DFT results

Task: estimate the DFT (r2SCAN) result for Y2PtIn8 (P4/mmm).
Answer: number of electrons in occupied 5p states per In atom 2.0 and occupied In 5p band center relative to the Fermi level -3.44 eV